Computed values

According to ωB97M-V/C-PCM//B3LYP-D4 with no outer waters, the ligand-exchange equilibrium [Zr(C2O4)(OH)2(H2O)3] + C2H2O4 ⇌ [Zr(C2O4)2(H2O)4] + H2O in water (ligand, in any protonation state: oxalate) (remark: not checked against measurements, and ωB97M-V/SMD's mean absolute error on binding constants is 8.1 log units) has a base-10 logarithm of the equilibrium constant at 25 °C of 6.8.

At the ωB97M-V/C-PCM//B3LYP-D4 with no outer waters level, the ligand-exchange equilibrium [Hf(OH)4(H2O)2] + C2H2O4 ⇌ [Hf(C2O4)(OH)2(H2O)3] + H2O in water (ligand, in any protonation state: oxalate) (remark: not checked against measurements, and ωB97M-V/SMD's mean absolute error on binding constants is 8.1 log units) shows a base-10 logarithm of the equilibrium constant at 25 °C of 13.8.

At the ωB97M-V/SMD//B3LYP-D4 with 12 explicit outer waters level, the aqueous equilibrium [WO(O2)(OH)2(H2O)2] + H2O2 ⇌ [WO(O2)2(H2O)2] + 2 H2O (ligand, in any protonation state: peroxide) (remark: not checked against measurements, and ωB97M-V/SMD's mean absolute error on binding constants is 1.8 log units) shows a base-10 logarithm of the equilibrium constant at 25 °C of 2.9 and a Δ_rG⦵(25 °C) of -16.6 kJ/mol.

At the PBE0-D3(BJ)/SMD//B3LYP-D4 with no outer waters level, the ligand-exchange equilibrium [Zr(OH)4(H2O)2] + CH2O2 ⇌ [Zr(CHO2)(OH)3(H2O)2] + H2O in water (ligand, in any protonation state: formate) (remark: not checked against measurements, and ωB97M-V/SMD's mean absolute error on binding constants is 8.1 log units) shows a base-10 logarithm of the equilibrium constant at 25 °C of 6.6.

At the r²SCAN-D4/SMD//B3LYP-D4 with 12 explicit outer waters level, [MoO4]²⁻(aq) + C9H7NO(aq) ⇌ [MoO3(C9H6NO)(OH)]²⁻(aq) (ligand, in any protonation state: 8-hydroxyquinolinate) (remark: not checked against measurements, and ωB97M-V/SMD's mean absolute error on binding constants is 1.8 log units) shows a base-10 logarithm of the equilibrium constant at 25 °C of -0.9.

According to PBE0-D3(BJ)/SMD//B3LYP-D4 with no outer waters, Hf(OH)4(H2O)2 + C6H6O2 = Hf(C6H4O2)(OH)2(H2O)2 + 2 H2O (aqueous) (ligand, in any protonation state: catecholate) (remark: not checked against measurements, and ωB97M-V/SMD's mean absolute error on binding constants is 8.1 log units) has a base-10 logarithm of the equilibrium constant at 25 °C of 6.1.

At the r²SCAN-D4/SMD//B3LYP-D4 with no outer waters level, the aqueous-phase association [VO(OH)3] + C3H4O4 ⇌ [VO(C3H2O4)(OH)(H2O)2] (ligand, in any protonation state: malonate) (remark: not checked against measurements, and ωB97M-V/SMD's mean absolute error on binding constants is 8.1 log units) shows a base-10 logarithm of the equilibrium constant at 25 °C of -3.0.

According to ωB97M-V/SMD//B3LYP-D4 with 12 explicit outer waters, the ligand-exchange equilibrium [MoO2F(OH)(H2O)2] + HF ⇌ [MoO2F2(H2O)2] + H2O in water (remark: not checked against measurements, and ωB97M-V/SMD's mean absolute error on binding constants is 1.8 log units) has a base-10 logarithm of the equilibrium constant at 25 °C of 2.3 and a Δ_rG⦵(25 °C) of -13.0 kJ/mol.

At the r²SCAN-D4/SMD//B3LYP-D4 with 12 explicit outer waters level, the aqueous equilibrium [Hf(OH)6]²⁻ + C2H4O2 ⇌ [Hf(C2H3O2)(OH)5]²⁻ + H2O (ligand, in any protonation state: acetate) (remark: not checked against measurements, and ωB97M-V/SMD's mean absolute error on binding constants is 1.8 log units; a structure keeps a stray imaginary mode) shows a base-10 logarithm of the equilibrium constant at 25 °C of 6.3.

According to DLPNO-CCSD(T)/CBS//B3LYP-D4 plus ωB97M-V/SMD solvation with no outer waters, the aqueous-phase substitution reaction [VO2(H2O)4]⁺ + C2H5NO2 → [VO(C2H5NO2)(OH)2(H2O)2]⁺ + H2O (ligand, in any protonation state: glycinate) (remark: not checked against measurements, and ωB97M-V/SMD's mean absolute error on binding constants is 8.1 log units) has a base-10 logarithm of the equilibrium constant at 25 °C of 0.0.

According to ωB97M-V/SMD//B3LYP-D4 with 12 explicit outer waters, the aqueous equilibrium [VO(OH)3] + C2H4O2 ⇌ [VO(C2H3O2)(OH)2(H2O)] (ligand, in any protonation state: acetate) (remark: not checked against measurements, and ωB97M-V/SMD's mean absolute error on binding constants is 1.8 log units) has a base-10 logarithm of the equilibrium constant at 25 °C of -2.1 and a Δ_rG⦵(25 °C) of 11.9 kJ/mol.

According to ωB97M-V/C-PCM//B3LYP-D4 with no outer waters, the aqueous equilibrium [MoO2(OH)2(H2O)] + H2O2 ⇌ [MoO2(O2)(H2O)2] + H2O (ligand, in any protonation state: peroxide) (remark: not checked against measurements, and ωB97M-V/SMD's mean absolute error on binding constants is 8.1 log units) has a base-10 logarithm of the equilibrium constant at 25 °C of -0.7.

At the ωB97M-V/SMD//B3LYP-D4 with no outer waters level, the conversion of [Sn(OH)6]²⁻ and H4SiO4 to [Sn(H3SiO4)(OH)5]²⁻ and H2O in the aqueous phase (ligand, in any protonation state: silicate) (remark: not checked against measurements, and ωB97M-V/SMD's mean absolute error on binding constants is 8.1 log units) shows a base-10 logarithm of the equilibrium constant at 25 °C of 6.1 and a Δ_rG⦵(25 °C) of -34.6 kJ/mol.

At the ωB97M-V/SMD//B3LYP-D4 with no outer waters level, the conversion of [WO4]²⁻ and H4SiO4 to [WO3(H2SiO4)]²⁻ and H2O in the aqueous phase (ligand, in any protonation state: silicate) (remark: not checked against measurements, and ωB97M-V/SMD's mean absolute error on binding constants is 8.1 log units) shows a base-10 logarithm of the equilibrium constant at 25 °C of -3.6 and a Δ_rG⦵(25 °C) of 20.6 kJ/mol.

According to r²SCAN-D4/SMD//B3LYP-D4 with no outer waters and a literature proton hydration energy, the aqueous equilibrium [GeCl2(OH)2(H2O)] + Cl⁻ + H⁺ ⇌ [GeCl3(OH)] + 2 H2O (remark: not checked against measurements, and ωB97M-V/SMD's mean absolute error on binding constants is 8.1 log units) has a base-10 logarithm of the equilibrium constant at 25 °C of 5.4.

According to r²SCAN-D4/SMD//B3LYP-D4 with 12 explicit outer waters, the aqueous equilibrium [Zr(HPO4)(OH)2(H2O)3] + H3PO4 + H2O ⇌ [Zr(HPO4)(H2PO4)(OH)(H2O)5] (ligand, in any protonation state: phosphate) (remark: not checked against measurements, and ωB97M-V/SMD's mean absolute error on binding constants is 1.8 log units) has a base-10 logarithm of the equilibrium constant at 25 °C of 4.2.

At the r²SCAN-D4/SMD//B3LYP-D4 with 12 explicit outer waters level, the aqueous complexation reaction [TiO(H2O)5]2+ + HF = [TiF(OH)(H2O)4]2+ + H2O (remark: not checked against measurements, and ωB97M-V/SMD's mean absolute error on binding constants is 1.8 log units; a structure keeps a stray imaginary mode) shows a base-10 logarithm of the equilibrium constant at 25 °C of 6.7.

According to ωB97M-V/C-PCM//B3LYP-D4 with no outer waters, the aqueous equilibrium [WO2(OH)2(H2O)2] + C3H4O4 ⇌ [WO2(C3H3O4)(OH)(H2O)] + 2 H2O (ligand, in any protonation state: malonate) (remark: not checked against measurements, and ωB97M-V/SMD's mean absolute error on binding constants is 8.1 log units) has a base-10 logarithm of the equilibrium constant at 25 °C of 1.5.

According to PBE0-D3(BJ)/SMD//B3LYP-D4 with no outer waters, the aqueous equilibrium [SiO2(OH)2]²⁻ + C4H6O5 ⇌ [Si(C4H3O5)(OH)3]²⁻ + H2O (ligand, in any protonation state: L-malate) (remark: not checked against measurements, and ωB97M-V/SMD's mean absolute error on binding constants is 8.1 log units) has a base-10 logarithm of the equilibrium constant at 25 °C of 25.5.

At the LC-ωPBE-D3(BJ)/SMD//B3LYP-D4 with no outer waters level, the aqueous equilibrium [SiO2F2]²⁻ + HF + H2O ⇌ [SiF3(OH)3]²⁻ (remark: not checked against measurements, and ωB97M-V/SMD's mean absolute error on binding constants is 8.1 log units) shows a base-10 logarithm of the equilibrium constant at 25 °C of 10.9.

At the ωB97M-V/SMD//B3LYP-D4 with no outer waters and a literature proton hydration energy level, the aqueous equilibrium [Ti(OH)4(H2O)2] + H3P2O7⁻ + H⁺ ⇌ [TiO(H2P2O7)(H2O)3] + 2 H2O (ligand, in any protonation state: pyrophosphate) (remark: not checked against measurements, and ωB97M-V/SMD's mean absolute error on binding constants is 8.1 log units) shows a base-10 logarithm of the equilibrium constant at 25 °C of 15.6 and a Δ_rG⦵(25 °C) of -88.8 kJ/mol.

According to ωB97M-V/SMD//B3LYP-D4 with no outer waters, the ligand-exchange equilibrium [ZrF(OH)3(H2O)2] + HF ⇌ [ZrF2(OH)2(H2O)2] + H2O in water (remark: not checked against measurements, and ωB97M-V/SMD's mean absolute error on binding constants is 8.1 log units) has a base-10 logarithm of the equilibrium constant at 25 °C of 11.4 and a Δ_rG⦵(25 °C) of -65.2 kJ/mol.

At the DLPNO-CCSD(T)/CBS//B3LYP-D4 plus ωB97M-V/SMD solvation with no outer waters level, the equilibrium in water between reactants [TeO(OH)5]⁻ + C3H4O4 and products [Te(C3H2O4)(OH)5]⁻ + H2O (ligand, in any protonation state: malonate) (remark: not checked against measurements, and ωB97M-V/SMD's mean absolute error on binding constants is 8.1 log units) shows a base-10 logarithm of the equilibrium constant at 25 °C of 1.5.

According to ωB97M-V/SMD//B3LYP-D4 with no outer waters, the aqueous-phase substitution reaction [VO2(H2O)4]⁺ + HF → [VOF(OH)(H2O)3]⁺ + H2O (remark: not checked against measurements, and ωB97M-V/SMD's mean absolute error on binding constants is 8.1 log units) has a base-10 logarithm of the equilibrium constant at 25 °C of 4.7 and a Δ_rG⦵(25 °C) of -26.7 kJ/mol.

At the PBE0-D3(BJ)/SMD//B3LYP-D4 with no outer waters level, the ligand-exchange equilibrium [TaO(OH)3(H2O)2] + C6H6O ⇌ [Ta(C6H5O)(OH)4(H2O)] + H2O in water (ligand, in any protonation state: phenolate) (remark: not checked against measurements, and ωB97M-V/SMD's mean absolute error on binding constants is 8.1 log units) shows a base-10 logarithm of the equilibrium constant at 25 °C of 2.6.

According to ωB97M-V/SMD//B3LYP-D4 with no outer waters, the aqueous equilibrium [TaO(OH)4(H2O)]⁻ + C3H4O4 ⇌ [TaO(C3H2O4)(OH)2(H2O)]⁻ + 2 H2O (ligand, in any protonation state: malonate) (remark: not checked against measurements, and ωB97M-V/SMD's mean absolute error on binding constants is 8.1 log units) has a base-10 logarithm of the equilibrium constant at 25 °C of 12.4 and a Δ_rG⦵(25 °C) of -70.6 kJ/mol.

At the PBE0-D3(BJ)/SMD//B3LYP-D4 with no outer waters level, Ti(OH)4(H2O)2 + C6H9NO6 = Ti(C6H6NO6)(OH)(H2O) + 4 H2O (aqueous) (ligand, in any protonation state: nitrilotriacetate) (remark: not checked against measurements, and ωB97M-V/SMD's mean absolute error on binding constants is 8.1 log units) shows a base-10 logarithm of the equilibrium constant at 25 °C of 21.3.

At the r²SCAN-D4/SMD//B3LYP-D4 with 12 explicit outer waters level, the aqueous equilibrium [TeO(OH)5]⁻ + C2H2O4 ⇌ [TeO(C2O4)(OH)3]⁻ + 2 H2O (ligand, in any protonation state: oxalate) (remark: not checked against measurements, and ωB97M-V/SMD's mean absolute error on binding constants is 1.8 log units) shows a base-10 logarithm of the equilibrium constant at 25 °C of 1.9.

At the DLPNO-CCSD(T)/CBS//B3LYP-D4 plus ωB97M-V/SMD solvation with no outer waters level, [MoO4]²⁻(aq) + C2H5NO2(aq) ⇌ [MoO3(C2H4NO2)(OH)]²⁻(aq) (ligand, in any protonation state: glycinate) (remark: not checked against measurements, and ωB97M-V/SMD's mean absolute error on binding constants is 8.1 log units) shows a base-10 logarithm of the equilibrium constant at 25 °C of -3.4.

At the r²SCAN-D4/SMD//B3LYP-D4 with 12 explicit outer waters level, the equilibrium in water between reactants [TeO(OH)5]⁻ + H3PO4 and products [Te(HPO4)(OH)5]⁻ + H2O (ligand, in any protonation state: phosphate) (remark: not checked against measurements, and ωB97M-V/SMD's mean absolute error on binding constants is 1.8 log units) shows a base-10 logarithm of the equilibrium constant at 25 °C of -2.1.

At the r²SCAN-D4/SMD//B3LYP-D4 with no outer waters level, Ti(OH)4(H2O)2 + C2H4O3 = Ti(C2H3O3)(OH)3(H2O) + 2 H2O (aqueous) (ligand, in any protonation state: glycolate) (remark: not checked against measurements, and ωB97M-V/SMD's mean absolute error on binding constants is 8.1 log units) shows a base-10 logarithm of the equilibrium constant at 25 °C of 7.5.

At the LC-ωPBE-D3(BJ)/SMD//B3LYP-D4 with no outer waters level, WO2(OH)2(H2O)2 + C3H6O3 = WO(C3H4O3)(OH)2(H2O) + 2 H2O (aqueous) (ligand, in any protonation state: L-lactate) (remark: not checked against measurements, and ωB97M-V/SMD's mean absolute error on binding constants is 8.1 log units) shows a base-10 logarithm of the equilibrium constant at 25 °C of 5.5.